We ran r2SCAN+rVV10 on one molecule of HCl on a suspended monolayer h-BN membrane lacking one nitrogen atom and the three atoms bonded to it (all 6 pore-rim atoms replaced by oxygen) and found that its ΔZPE at the permeation transition state relative to the gas phase is 0.074 eV.